First-principles data

Ag<sub>2</sub>BCl<sub>5</sub> [P-1]; r2SCAN meta-GGA; net magnetic moment: 0.00 μB/atom